Simulation summary

crystal	system	method	mean Bader net atomic charge on oxygen [e]
Ce-alloyed polar Pca2₁ HfO₂ with Ce on 12.5% of cation sites	(001) film, εxx = εyy = 0%, single SQS cell (Hf₂₈Ce₄O₆₄)	r2SCAN+rVV10	-1.34